DFT results

Task: estimate the GGA-PBEsol result for LaSn$_{2}$BiO$_{6}$ in R$\bar{3}$, rhombohedral.
Answer: mean atomic volume 16.4 Å^3/atom